crystal & symmetry & case & method & mean isomer shift against Ru metal [mm/s] \\
\hline
terbium ruthenium phosphide Tb5Ru19P12 & P-62m & 99Ru Mössbauer spectroscopy & r2SCAN & -0.39 \\
LaMgRu & P-62m & 99Ru Mössbauer spectrum & r2SCAN & -0.02 \\
Nb3Ru3Ir2 & Pmmm & 99Ru Mössbauer spectrum & r2SCAN & -0.02 \\
V-Ru compound V2Ru3 & I4/mmm & 99Ru Mössbauer spectroscopy & r2SCAN & 0.00 \\